Computed values

With r2SCAN+rVV10, we obtain for the reaction Mg-O + NH3 → Mg-NH2 + H-O of one molecule with one Mg-O bond in amorphous MgSiO3 (at one 1.88 Å bond picked for a low product, with the attacked Mg bonded to 4 O, and the leaving O to 1 Si and 2 Mg at angles of 118° and 119° to the bond) (remark: a learned potential made the glass; other bonds change too) a ΔZPE of the pre-reaction complex (vs. free molecule + bare glass) of 0.12 eV. Calculations on the reaction Si-CH3 + H2S → Si-SH + CH4 of one molecule with one Si-CH3 bond in Si₂₇C₁₈O₄₅H₅₄ model of porous organosilicate glass (SiCOH) with two methyls for every three silicon atoms (one site picked for a low-lying product, d(Si–C) = 1.84 Å, attacked Si bound to 3 O + 1 C, leaving C to 3 H + 1 Si, ∠Si–C–X = 109°, 111°, 113°) with r2SCAN+rVV10 (remark: the glass is a bond-switching model) yield a ΔZPE of the pre-reaction complex (vs. free molecule + bare glass) of 0.05 eV, a ZPE correction to the barrier measured from the separated reactants (free gas and empty glass) of 0.00 eV and a change in zero-point energy on reaction, from the free gas and the empty glass to the reacted glass and the free by-product of 0.07 eV. With r2SCAN+rVV10, we obtain for the reaction Si-O + H2 → Si-H + H-O of one molecule with one Si-O bond in amorphous Si₄O₅N₂ network (one Si–O–Si linkage of 94° picked for low TS energy, reacting bond 1.69 Å, with 3 N and 1 O on the attacked Si and 2 Si on the leaving O) (remark: a learned potential made the glass) a ΔZPE of the pre-reaction complex (vs. free molecule + bare glass) of 0.09 eV and a ΔE_ZPE for the reaction (starting from the free gas and the empty glass) of 0.25 eV. With r2SCAN+rVV10, we obtain for the reaction Ge-O + CH3OH → Ge-OCH3 + H-O of one molecule with one Ge-O bond in amorphous GeO₂ network (for one 1.75 Å Ge–O bond chosen for its low-energy transition state, attacked Ge coordinated by 4 O, leaving O by 2 Ge, Ge–O–Ge angle 113°) (remark: a learned potential made the glass) a ΔZPE of the pre-reaction complex (vs. free molecule + bare glass) of 0.07 eV. With r2SCAN+rVV10, we obtain for the reaction Ge-Se + H2O → Ge-OH + H-Se of one molecule with one Ge-Se bond in amorphous GeSe₂ network (attack at the Ge of one GeSe4 unit, 2.4 Å bond taken as typical, leaving Se shared by 2 Ge with a bridging angle of 101°) (remark: a learned potential made the glass) a ΔZPE of the pre-reaction complex (vs. free molecule + bare glass) of 0.05 eV and a ΔE_ZPE for the reaction (starting from the free gas and the empty glass) of -0.02 eV. With r2SCAN+rVV10, we obtain for the reaction C=C + HBr → C(Br)-CH of one molecule with one C=C bond in hydrogenated amorphous carbon (a-C:H) with 36% H (modelled as C96H54) (at one 1.34 Å bond picked as typical, with the attacked C bonded to 1 H and 2 C, and the double bond's other C to 3 C at angles of 113° and 127° to the bond) (remark: the glass is a bond-switching model) a ΔZPE of the pre-reaction complex (vs. free molecule + bare glass) of 0.06 eV and a ΔE_ZPE for the reaction (starting from the free gas and the empty glass) of 0.21 eV.